DFT results

HSEsol predicts that the (001) surface of NiTa2O6 (P42/mnm) (13.5 Å film) has a largest on-site spin moment of 1.751 μB. r2SCAN meta-GGA predicts that NaVF4 (P21/c) has a largest on-site spin moment of 1.610 μB. AM05 predicts that monoclinic VNbO4 (vanadium niobium oxide) (C2/c) has a largest on-site spin moment of 1.629 μB. HSE06 hybrid DFT predicts that rhombohedral Co-Cu compound CoCu (R-3m) has a largest on-site spin moment of 1.986 μB. HSE06 hybrid DFT predicts that a neutral calcium monovacancy (site 1 of 2) in orthorhombic Ca3CrN3 (calcium chromium nitride) (Cmcm) (calculated in a cell of 28 atoms) (remark: doubtful: differences from other cells or methods may come from unequal k-meshes, smearings or other settings) has a largest on-site spin moment of 0.836 μB. DFT (PBEsol) predicts that the (10-10) surface of FrMnBr3 (P63/mmc) (19.8 Å film) (remark: not the ground state) has a largest on-site spin moment of 4.460 μB. DFT (PBEsol) predicts that the (111) face of cubic Rb2ReI6 (rubidium rhenium iodide) (Fm-3m) (t_film = 19.4 Å) (remark: not the ground state) has a largest on-site spin moment of 2.117 μB. HSE06 hybrid DFT predicts that Ba3Fe2O5Te (P4/mmm) (remark: not the ground state) has a largest on-site spin moment of 4.058 μB. HSE06 hybrid DFT gives the (101) face of tetragonal La3Cr2N6 (lanthanum chromium nitride) (I4/mmm) (t_film = 11.2 Å) (remark: doubtful) a largest on-site spin moment of 1.759 μB. SCAN+rVV10 predicts that a neutral titanium monovacancy (site 2 of 2) in orthorhombic HfTi2SiO8 (Imm2) (calculated in a cell of 48 atoms) (remark: doubtful: the cell's symmetry or starting geometry may have kept it from a lower structure) has a largest on-site spin moment of 0.544 μB. WC predicts that rhombohedral Y15RuO24 (yttrium ruthenium oxide) (R-3) has a largest on-site spin moment of 0.732 μB. DFT (PBEsol) gives Ti2AgAl3 (R-3m) (remark: doubtful) a largest on-site spin moment of 0.063 μB. r2SCAN meta-GGA predicts that monoclinic Mn2CoS3O3 (Cm) has a largest on-site spin moment of 2.741 μB. r2SCAN meta-GGA predicts that a film with its surfaces parallel to the (010) planes of SrNiF4 (strontium nickel fluoride) (thickness ≈ 7 Å, indices referred to the ordered cell, Cl substituted for the outermost F) has a largest on-site spin moment of 1.721 μB. r2SCAN meta-GGA gives a selenium substitutional on niobium in palmierite-type Ba3Nb2O8 (substituted fraction x = 1/4) a largest on-site spin moment of 0.221 μB. PBEsol+SOC predicts that the (100) surface of PrIr2Ge2 (P4/nmm) (4.2 Å film) has a largest on-site spin moment of 1.761 μB and a maximum absolute local orbital moment of 1.390 μB. r2SCAN meta-GGA gives a cerium substitutional on tantalum in B-tantala (substituted fraction x = 1/12) a largest on-site spin moment of 0.170 μB. r2SCAN meta-GGA predicts that the (11-20) face of trigonal CsCrVCl6 (cesium chromium vanadium chloride) (P312) (t_film = 9.3 Å) has a largest on-site spin moment of 3.151 μB. HSE06 hybrid DFT gives the (001) face of LiVSi2O6 clinopyroxene (C2/c) (t_film = 9.9 Å) a largest on-site spin moment of 1.607 μB. TASK predicts that rhombohedral CsTbS2 (cesium terbium sulfide) (R-3m) has a largest on-site spin moment of 5.800 μB. r²SCAN+D3(BJ) gives monoclinic NaHf2VF11 (sodium hafnium vanadium fluoride) (C2/m) a largest on-site spin moment of 2.418 μB. PBEsol+U gives the (001) face of orthorhombic sodium copper trifluoride (NaCuF3) (Pnma) (t_film = 8.1 Å) (remark: doubtful: the run may have ended in a false, metastable or unconverged electronic or spin state) a largest on-site spin moment of 0.000 μB. LC-ωPBE predicts that GdBiO3 (Cm) has a largest on-site spin moment of 6.807 μB. HISS predicts that rhombohedral Ge2MnSe4 (R-3m) has a largest on-site spin moment of 4.324 μB. optPBE-vdW gives cubic K2NaFeF6 (potassium sodium iron fluoride) (Fm-3m) a largest on-site spin moment of 4.145 μB. DFT (PBEsol) gives CuSiO3 (Pmma) (remark: not the ground state) a largest on-site spin moment of 0.695 μB. r2SCAN meta-GGA predicts that a cadmium substitutional on iron in monoclinic La2FeAlO6 (lanthanum iron aluminum oxide) (C2/m) (substituted fraction x = 1/4) (remark: not the ground state) has a largest on-site spin moment of 4.029 μB. DFT (PBEsol) predicts that a bismuth substitutional on sulfur (site 3 of 3) in wurtz-stannite AgCd2GaS4 (substituted fraction x = 1/16) (remark: doubtful: differences from other cells or methods may come from unequal k-meshes, smearings or other settings) has a largest on-site spin moment of 0.214 μB. HSE12s predicts that trigonal Li2UN2 (lithium uranium nitride) (P-3m1) has a largest on-site spin moment of 1.652 μB. r2SCAN meta-GGA predicts that trigonal Cs2NaMnH6 (cesium sodium manganese hydride) (P-3m1) has a largest on-site spin moment of 1.724 μB. r²SCAN+D3(BJ) predicts that monoclinic Ta2VO6 (tantalum vanadium oxide) (C2/m) has a largest on-site spin moment of 2.359 μB. LDA+U+SOC gives cubic Cm3CdO4 (Pm-3m) (remark: not the ground state) a largest on-site spin moment of 6.441 μB and a maximum absolute local orbital moment of 0.110 μB.